{"compound": "native oxide of Co metal (wurtzite CoO(0001) model, 5.7 bridging OH groups per nm²)", "system": "reaction O-H* + MoO2Cl2 → O-MoO2Cl* + HCl at a full inhibitor layer of acetylacetone (enol) (bound by Hacac + OH* → C5H7O2* + H2O; 2.8 per nm²), 1.40 nm² cell", "method": "HSE06-D3(BJ)//r2SCAN+rVV10", "remark": "not checked against measurements", "reaction energy (from the separated reactants to the separated products) [eV]": -1.03}